DFT results

Q: What does PBEsol give for Y2WMo (P4mm)?
A: The resistivity times mean free path, ρλ (mean over directions) is 12.14 10⁻¹⁶ Ω m², the resistivity times mean free path, ρλ (in the basal plane) is 10.54 10⁻¹⁶ Ω m², the resistivity times mean free path, ρλ (along c) is 17.42 10⁻¹⁶ Ω m², the Poisson's ratio (Hill average) is 0.281, the longitudinal speed of sound in a polycrystal is 4.041 km/s and the transverse speed of sound in a polycrystal is 2.229 km/s.

Q: What does PBEsol give for Ni2CuSn (I-4m2)?
A: The resistivity times mean free path, ρλ (mean over directions) is 7.366 10⁻¹⁶ Ω m², the resistivity times mean free path, ρλ (in the basal plane) is 7.619 10⁻¹⁶ Ω m², the resistivity times mean free path, ρλ (along c) is 6.908 10⁻¹⁶ Ω m², the Poisson's ratio (Hill average) is 0.365, the longitudinal speed of sound in a polycrystal is 4.965 km/s and the transverse speed of sound in a polycrystal is 2.290 km/s.

Task: estimate the PBEsol result for CuRh3 (P4/mmm).
Answer: resistivity times mean free path, ρλ (mean over directions) 6.101 10⁻¹⁶ Ω m², resistivity times mean free path, ρλ (in the basal plane) 5.455 10⁻¹⁶ Ω m², resistivity times mean free path, ρλ (along c) 7.993 10⁻¹⁶ Ω m², Poisson's ratio (Hill average) 0.282, longitudinal speed of sound in a polycrystal 5.988 km/s and transverse speed of sound in a polycrystal 3.299 km/s

Task: estimate the PBEsol result for Ti2ZrZn (P4mm).
Answer: resistivity times mean free path, ρλ (mean over directions) 11.15 10⁻¹⁶ Ω m², resistivity times mean free path, ρλ (in the basal plane) 9.480 10⁻¹⁶ Ω m², resistivity times mean free path, ρλ (along c) 17.23 10⁻¹⁶ Ω m², Poisson's ratio (Hill average) 0.333, longitudinal speed of sound in a polycrystal 5.321 km/s and transverse speed of sound in a polycrystal 2.664 km/s

Task: estimate the PBEsol result for HfZrIn (I4mm).
Answer: resistivity times mean free path, ρλ (mean over directions) 9.834 10⁻¹⁶ Ω m², resistivity times mean free path, ρλ (in the basal plane) 8.222 10⁻¹⁶ Ω m², resistivity times mean free path, ρλ (along c) 16.18 10⁻¹⁶ Ω m², Poisson's ratio (Hill average) 0.315, longitudinal speed of sound in a polycrystal 4.027 km/s and transverse speed of sound in a polycrystal 2.093 km/s

Task: estimate the PBEsol result for CaCdYZn (P4mm).
Answer: resistivity times mean free path, ρλ (mean over directions) 13.81 10⁻¹⁶ Ω m², resistivity times mean free path, ρλ (in the basal plane) 11.45 10⁻¹⁶ Ω m², resistivity times mean free path, ρλ (along c) 23.52 10⁻¹⁶ Ω m², Poisson's ratio (Hill average) 0.261, longitudinal speed of sound in a polycrystal 4.009 km/s and transverse speed of sound in a polycrystal 2.280 km/s

Q: What does PBEsol give for HfNi2Cu (I4/mmm)?
A: The resistivity times mean free path, ρλ (mean over directions) is 12.83 10⁻¹⁶ Ω m², the resistivity times mean free path, ρλ (in the basal plane) is 13.25 10⁻¹⁶ Ω m², the resistivity times mean free path, ρλ (along c) is 12.08 10⁻¹⁶ Ω m², the Poisson's ratio (Hill average) is 0.319, the longitudinal speed of sound in a polycrystal is 4.973 km/s and the transverse speed of sound in a polycrystal is 2.566 km/s.

Q: What does PBEsol give for RuCu (I4_1/amd)?
A: The resistivity times mean free path, ρλ (mean over directions) is 6.622 10⁻¹⁶ Ω m², the resistivity times mean free path, ρλ (in the basal plane) is 6.343 10⁻¹⁶ Ω m², the resistivity times mean free path, ρλ (along c) is 7.258 10⁻¹⁶ Ω m², the Poisson's ratio (Hill average) is 0.348, the longitudinal speed of sound in a polycrystal is 5.762 km/s and the transverse speed of sound in a polycrystal is 2.778 km/s.

Q: What does PBEsol give for ScTiN2 (R-3m)?
A: The resistivity times mean free path, ρλ (mean over directions) is 9.666 10⁻¹⁶ Ω m², the resistivity times mean free path, ρλ (in the basal plane) is 9.841 10⁻¹⁶ Ω m², the resistivity times mean free path, ρλ (along c) is 9.333 10⁻¹⁶ Ω m², the Poisson's ratio (Hill average) is 0.200, the longitudinal speed of sound in a polycrystal is 10.15 km/s and the transverse speed of sound in a polycrystal is 6.214 km/s.

Q: What does PBEsol give for PtZnAg2 (P-6m2)?
A: The resistivity times mean free path, ρλ (mean over directions) is 9.286 10⁻¹⁶ Ω m², the resistivity times mean free path, ρλ (in the basal plane) is 7.671 10⁻¹⁶ Ω m², the resistivity times mean free path, ρλ (along c) is 16.04 10⁻¹⁶ Ω m², the Poisson's ratio (Hill average) is 0.356, the longitudinal speed of sound in a polycrystal is 4.132 km/s and the transverse speed of sound in a polycrystal is 1.956 km/s.

Q: What does PBEsol give for TaAgCu2 (P4/mmm)?
A: The resistivity times mean free path, ρλ (mean over directions) is 8.307 10⁻¹⁶ Ω m², the resistivity times mean free path, ρλ (in the basal plane) is 7.285 10⁻¹⁶ Ω m², the resistivity times mean free path, ρλ (along c) is 11.54 10⁻¹⁶ Ω m², the Poisson's ratio (Hill average) is 0.369, the longitudinal speed of sound in a polycrystal is 4.315 km/s and the transverse speed of sound in a polycrystal is 1.967 km/s.

Task: estimate the PBEsol result for PdNiCuGa (I-4m2).
Answer: resistivity times mean free path, ρλ (mean over directions) 9.746 10⁻¹⁶ Ω m², resistivity times mean free path, ρλ (in the basal plane) 13.21 10⁻¹⁶ Ω m², resistivity times mean free path, ρλ (along c) 6.392 10⁻¹⁶ Ω m², Poisson's ratio (Hill average) 0.348, longitudinal speed of sound in a polycrystal 5.208 km/s and transverse speed of sound in a polycrystal 2.516 km/s

Task: estimate the PBEsol result for BaCu2Ni (R3m).
Answer: resistivity times mean free path, ρλ (mean over directions) 13.04 10⁻¹⁶ Ω m², resistivity times mean free path, ρλ (in the basal plane) 10.07 10⁻¹⁶ Ω m², resistivity times mean free path, ρλ (along c) 31.82 10⁻¹⁶ Ω m² and Poisson's ratio (Hill average) 0.330

Q: What does PBEsol give for ZrIr2Ga (I4/mmm)?
A: The resistivity times mean free path, ρλ (mean over directions) is 13.77 10⁻¹⁶ Ω m², the resistivity times mean free path, ρλ (in the basal plane) is 49.59 10⁻¹⁶ Ω m², the resistivity times mean free path, ρλ (along c) is 5.631 10⁻¹⁶ Ω m², the Poisson's ratio (Hill average) is 0.343, the longitudinal speed of sound in a polycrystal is 4.818 km/s and the transverse speed of sound in a polycrystal is 2.353 km/s.

Q: What does PBEsol give for Sc2N (P-3m1)?
A: The resistivity times mean free path, ρλ (mean over directions) is 12.57 10⁻¹⁶ Ω m², the resistivity times mean free path, ρλ (in the basal plane) is 11.22 10⁻¹⁶ Ω m², the resistivity times mean free path, ρλ (along c) is 16.59 10⁻¹⁶ Ω m² and the Poisson's ratio (Hill average) is 0.361.

Q: What does PBEsol give for TaPdZn2 (P4/mmm)?
A: The resistivity times mean free path, ρλ (mean over directions) is 11.62 10⁻¹⁶ Ω m², the resistivity times mean free path, ρλ (in the basal plane) is 11.09 10⁻¹⁶ Ω m², the resistivity times mean free path, ρλ (along c) is 12.86 10⁻¹⁶ Ω m², the Poisson's ratio (Hill average) is 0.359, the longitudinal speed of sound in a polycrystal is 4.483 km/s and the transverse speed of sound in a polycrystal is 2.103 km/s.